{"compound": "transition state 2 for aqueous-phase rupture of the Ga–N bond by F⁻ in a GaF2(H2O)-NHGa(OH)2(H2O) cluster representing GaN", "system": "3 further explicit waters, etchant at 1 mol/L, a path on which the metal first binds the new group; at this point: Ga-N breaks", "method": "B3LYP-D4/C-PCM", "Ga-N bond distance (bond to the leaving group) [Å]": 3.007, "imaginary frequency (absolute value) [cm⁻¹]": 124}